At the DFT (r2SCAN) level, Hf2Co2Ag (space group #127) shows a mean spins with what they induce (Co) of 0.82 μB. At the DFT (r2SCAN) level, double perovskite Ba2CaReO6 (space group #225) shows a mean spins with what they induce (Re) of 0.99 μB.